Simulation summary

crystal	symmetry	case	method	electronic DOS in a window of about ±0.2 eV centered on the Fermi energy [states/eV per atom]
RuMo₂Ti₂	I4/mmm	+1.2% uniaxial strain along [100]	DFT-LDA	0.497